Computed values

rev-vdW-DF2 predicts that the band of the C-C stretch of CH bonded to two C and Hf (2 modes per cell) at the reacting site after the step O-H* + (O)2Hf(C5H5)(NMe2)* → (O)3Hf(C5H5)* + HNMe2 (earlier: HfCp(NMe2)3 binds at O-H and loses NMe2 as HNMe2, then the grafted group loses NMe2 as HNMe2 to another O-H) on amorphous SiO2 with 4.1 OH per nm² (1.5 nm² cell) (remark: such values missed their lab check in r2SCAN+rVV10; one small patch, and a learned potential made the glass; the product may have lower forms) has a harmonic wavenumber (intensity-weighted mean) of 1358 cm-1.